Compound	Symmetry	Case	Method	Remark	Result
2H-NbSe2	-	two-dimensional structure, 2 layers	rev-vdW-DF2	-	density of states within about 0.2 eV of the Fermi level 0.910 states/eV per atom
B2Ru	-	(100) slab, about 7 Å thick	r2SCAN+rVV10	-	density of states within about 0.2 eV of the Fermi level 0.271 states/eV per atom
AlBi2In(0 1 0) surface	Amm2	9.1 Å film	PBE+D3(BJ)	-	density of states within about 0.2 eV of the Fermi level 0.630 states/eV per atom
HfWO4	P4/mmm	(101) surface, 11.6 Å film	GGA-PBE	-	density of states within about 0.2 eV of the Fermi level 0.623 states/eV per atom
L12 Co3Ta(1 1 1) surface	Pm-3m	8.4 Å film	GGA-PBE	-	density of states within about 0.2 eV of the Fermi level 1.640 states/eV per atom
BaSr	-	(010) slab, about 13 Å thick ({110} on the underlying cubic axes)	GGA-PBE	-	density of states within about 0.2 eV of the Fermi level 1.199 states/eV per atom
MoO2V	P-3m1	-	GGA-PBE	doubtful	density of states within about 0.2 eV of the Fermi level 0.582 states/eV per atom; mean Fermi velocity 5.605 10⁵ m/s
AlAuGa	R-3m	-	GGA-PBE	-	density of states within about 0.2 eV of the Fermi level 0.279 states/eV per atom
BaSb2	C2/m	(010) surface, 10.3 Å film	GGA-PBE	-	density of states within about 0.2 eV of the Fermi level 0.627 states/eV per atom
Al2Mg	-	(11-20) slab, about 7 Å thick ({110} on the underlying cubic axes), with Sn for the outermost Al	LDA	doubtful	density of states within about 0.2 eV of the Fermi level 0.543 states/eV per atom
CrSi(0 0 1) surface	P213	6.8 Å film	GGA-PBE	doubtful	density of states within about 0.2 eV of the Fermi level 0.893 states/eV per atom
Cu	Fm-3m	(001) surface, 3.6 Å film	r2SCAN+rVV10	-	density of states within about 0.2 eV of the Fermi level 0.323 states/eV per atom
Se4SnV	C2/m	-	PBE+D3(BJ)	-	density of states within about 0.2 eV of the Fermi level 0.588 states/eV per atom; spin polarisation near the Fermi level 40.75 %; largest spin moment on one atom 0.940 μB
hcp Ru(0001) surface	-	17.2 Å film	GGA-PBEsol	-	density of states within about 0.2 eV of the Fermi level 0.953 states/eV per atom
FeB-type BTi(0 0 1) surface	-	4.5 Å film	LDA	-	density of states within about 0.2 eV of the Fermi level 1.005 states/eV per atom
SnGe	P-3m1	(10-10) surface, 11.1 Å film, hydrogen-capped	rev-vdW-DF2	doubtful	density of states within about 0.2 eV of the Fermi level 0.048 states/eV per atom